## In3Se (R-3m), (10-10) surface, 5.7 Å film
r2SCAN meta-GGA results
surface energy per unit area: 0.41 J m-2